Simulation summary

Crystal, Space group, System, Functional, Remark, Result
La2LiMoO6, "P21/c, No. 14", -, hybrid DFT (HSE06), -, largest spin moment on one atom 0.562 μB
GaInSSe, "C2/m, No. 12", "Ge on the Ga site, 1 out of 6", r2SCAN+rVV10, -, substitution energy 1.51 eV
CaGeO5Zr, "P-1, No. 2", -, hybrid DFT (HSE06), -, calculated widest gap near the Fermi level 5.675 eV; calculated gap between filled and empty levels 5.675 eV
trinickel silicide (Ni3Si), "Pm-3m, No. 221", "Pb on the Si site, 1 out of 8", hybrid DFT (HSE06), -, density of states within about 0.4 eV of the Fermi level 0.432 states/eV per atom
BW3, "Cmcm, No. 63", -, DFT-PBEsol, -, density of states within about 0.4 eV of the Fermi level 0.530 states/eV per atom
InSbSe, Pm, "sheet, 2 layers", HISS, -, mean electron mass 0.25 m_e
AlCdIrRh, "F-43m, No. 216", -, DFT-PBEsol, doubtful, density of states within about 0.4 eV of the Fermi level 0.386 states/eV per atom
CsCuNa2S2, "I4/mmm, No. 139", -, OFR2, -, hole mass (harmonic mean over directions) 1.740 m_e
Ba2Ca2Ag4TeS3F4, I4mm, -, PBEsol+D3(BJ), -, mean electron mass 0.29 m_e
Al5GaSb6, "Pmm2, No. 25", "neutral antisite Al on the Ga sublattice, 48-atom supercell, elemental reference states", DFT-PBEsol, -, defect formation energy -0.02 eV
AgCuHf2, "P4mm, No. 99", "Ni on the Ag site, 1 out of 8", optB88-vdW, -, density of states within about 0.4 eV of the Fermi level 0.527 states/eV per atom
D03 Fe3Ga, Fm-3m, "Ge substituting for Fe (next to 8 Fe), 8.33% Ge", DFT-PBEsol, -, density of states within about 0.4 eV of the Fermi level 1.102 states/eV per atom; spin polarisation near the Fermi level -21.69 %; net spin moment of the cell 18.61 μB; largest spin moment on one atom 2.521 μB